## AlGaZnO4 (space group R3m), +1.5% uniaxial strain along [11-20]
DFT (PBE) results
average volume per atom: 10.7 Å3/atom

## Zn2NBr (space group Pnma), -2.4% biaxial strain in the (100) plane
DFT (PBE) results
average volume per atom: 18.3 Å3/atom